Within r2SCAN+rVV10, ZnTe is found to have a minimum optical phonon frequency at q = 0 of 181 cm⁻¹, a maximum zone-center phonon frequency with LO-TO splitting of 207 cm⁻¹ and an average frequency of the IR-active modes of 181 cm⁻¹.
Li₂AlCl₅ (P2₁, monoclinic) was studied in r2SCAN+rVV10, where its minimum optical phonon frequency at q = 0 equals 47 cm⁻¹ and its maximum zone-center phonon frequency with LO-TO splitting equals 539 cm⁻¹.
Within r2SCAN+rVV10, TlAgCdSe₂ (I4̄m2, tetragonal) is found to have a minimum optical phonon frequency at q = 0 of 23 cm⁻¹ and a maximum vibrational wavenumber of 184 cm⁻¹.
Within r2SCAN+rVV10, PbSeO3 (P21/m) is found to have a minimum optical phonon frequency at q = 0 of 55 cm⁻¹, a maximum zone-center phonon frequency with LO-TO splitting of 810 cm⁻¹ and a smallest principal static dielectric constant of 14.37.
LiBi3S5 (C2/m) was studied in r2SCAN+rVV10, where its minimum optical phonon frequency at q = 0 equals 19 cm⁻¹ and its maximum zone-center phonon frequency with LO-TO splitting equals 378 cm⁻¹.
Rb₂HgTe₂ (Cmc2₁, orthorhombic) was studied in r2SCAN+rVV10, where its minimum optical phonon frequency at q = 0 equals 31 cm⁻¹ and its maximum zone-center phonon frequency with LO-TO splitting equals 126 cm⁻¹.
Within r2SCAN+rVV10, SnS (P4/nmm) is found to have a minimum optical phonon frequency at q = 0 of -78 cm⁻¹ and a maximum zone-center phonon frequency with LO-TO splitting of 296 cm⁻¹.
Within r2SCAN+rVV10, CsLiHf₂S₅ (Cm, monoclinic) is found to have a minimum optical phonon frequency at q = 0 of 29 cm⁻¹ and a maximum zone-center phonon frequency with LO-TO splitting of 427 cm⁻¹.
Within r2SCAN+rVV10, KPd₂Se₃ (R3̄m, rhombohedral) is found to have a minimum optical phonon frequency at q = 0 of 54 cm⁻¹ and a maximum zone-center phonon frequency with LO-TO splitting of 250 cm⁻¹.
Within r2SCAN+rVV10, alpha-RbN₃ is found to have a minimum optical phonon frequency at q = 0 of 67 cm⁻¹ and a maximum zone-center phonon frequency with LO-TO splitting of 2158 cm⁻¹.
Within r2SCAN+rVV10, NaZnP (P4/nmm, tetragonal) is found to have a minimum optical phonon frequency at q = 0 of 118 cm⁻¹ and a maximum zone-center phonon frequency with LO-TO splitting of 326 cm⁻¹.
YGaS₂ (R3̄m, rhombohedral) was studied in r2SCAN+rVV10, where its minimum optical phonon frequency at q = 0 equals 52 cm⁻¹, its maximum zone-center phonon frequency with LO-TO splitting equals 308 cm⁻¹ and its average frequency of the IR-active modes equals 74 cm⁻¹.
BiBr2F (Immm) was studied in r2SCAN+rVV10, where its minimum optical phonon frequency at q = 0 equals 33 cm⁻¹ and its maximum zone-center phonon frequency with LO-TO splitting equals 396 cm⁻¹.
Within r2SCAN+rVV10, Hf₂BCl₂ (P3̄m1, trigonal) is found to have a minimum optical phonon frequency at q = 0 of 117 cm⁻¹ and a maximum zone-center phonon frequency without the nonanalytic correction of 623 cm⁻¹.
demicheleite-(I) (BiSI) (Pnma) was studied in r2SCAN+rVV10, where its minimum optical phonon frequency at q = 0 equals 27 cm⁻¹, its maximum zone-center phonon frequency with LO-TO splitting equals 299 cm⁻¹ and its average frequency of the IR-active modes equals 49 cm⁻¹.
Within r2SCAN+rVV10, Tl₂ThSnTe₄ (C2/m, monoclinic) is found to have a minimum optical phonon frequency at q = 0 of 37 cm⁻¹ and a maximum vibrational wavenumber of 153 cm⁻¹.
KLiTe (P4/nmm, tetragonal) was studied in r2SCAN+rVV10, where its minimum optical phonon frequency at q = 0 equals 71 cm⁻¹ and its maximum zone-center phonon frequency with LO-TO splitting equals 349 cm⁻¹.
Within r2SCAN+rVV10, Ba₂CdCl₆ (P6̄2m, hexagonal) is found to have a minimum optical phonon frequency at q = 0 of 60 cm⁻¹, a maximum zone-center phonon frequency with LO-TO splitting of 261 cm⁻¹ and an average frequency of the IR-active modes of 85 cm⁻¹.
LiTl₂LaCl₆ (Fm3̄m, cubic) was studied in r2SCAN+rVV10, where its minimum optical phonon frequency at q = 0 equals -66 cm⁻¹ and its maximum zone-center phonon frequency with LO-TO splitting equals 328 cm⁻¹.
Within r2SCAN+rVV10, LiCuZrS3 (P21/m) is found to have a minimum optical phonon frequency at q = 0 of 72 cm⁻¹, a maximum zone-center phonon frequency with LO-TO splitting of 370 cm⁻¹ and an average frequency of the IR-active modes of 192 cm⁻¹.
Pd₃P₂Se₆S₂ (P3̄m1, trigonal) was studied in r2SCAN+rVV10, where its minimum optical phonon frequency at q = 0 equals 61 cm⁻¹, its maximum zone-center phonon frequency with LO-TO splitting equals 729 cm⁻¹ and its smallest principal static dielectric constant equals 7.74.
Within r2SCAN+rVV10, LiNd₃SiSe₄S₃ (P6₃, hexagonal) is found to have a minimum optical phonon frequency at q = 0 of 34 cm⁻¹, a maximum zone-center phonon frequency with LO-TO splitting of 448 cm⁻¹ and an average frequency of the IR-active modes of 121 cm⁻¹.
Within r²SCAN, YIr₂ (P6₃/mmc, hexagonal) is found to have a minimum optical phonon frequency at q = 0 of 73 cm⁻¹ and a maximum zone-center phonon frequency without the nonanalytic correction of 217 cm⁻¹.
PbI2 (C2/m) was studied in r2SCAN+rVV10, where its minimum optical phonon frequency at q = 0 equals 16 cm⁻¹, its maximum zone-center phonon frequency with LO-TO splitting equals 121 cm⁻¹ and its smallest principal static dielectric constant equals 10.79.
Within r2SCAN+rVV10, SrB₂O₄ (Pbcn, orthorhombic) is found to have a minimum optical phonon frequency at q = 0 of 51 cm⁻¹ and a maximum zone-center phonon frequency with LO-TO splitting of 1591 cm⁻¹.
KBe2(BO3)F2 (R-3c) was studied in r2SCAN+rVV10, where its minimum optical phonon frequency at q = 0 equals 61 cm⁻¹ and its maximum zone-center phonon frequency with LO-TO splitting equals 1414 cm⁻¹.
Within r2SCAN+D4, CdAtIO6 (P212121) is found to have a minimum optical phonon frequency at q = 0 of 38 cm⁻¹, a maximum zone-center phonon frequency with LO-TO splitting of 782 cm⁻¹ and a smallest principal static dielectric constant of 13.54.
Within GGA-PBE, Pd₃AuH (Pm3̄m, cubic) is found to have a minimum optical phonon frequency at q = 0 of 62 cm⁻¹ and a maximum zone-center phonon frequency without the nonanalytic correction of 210 cm⁻¹.
CsYHgTe₃ (Cmcm, orthorhombic) was studied in r2SCAN+rVV10, where its minimum optical phonon frequency at q = 0 equals 28 cm⁻¹ and its maximum zone-center phonon frequency with LO-TO splitting equals 182 cm⁻¹.
Within r2SCAN+rVV10, K₂AuBi (Cmcm, orthorhombic) is found to have a minimum optical phonon frequency at q = 0 of 24 cm⁻¹ and a maximum zone-center phonon frequency with LO-TO splitting of 160 cm⁻¹.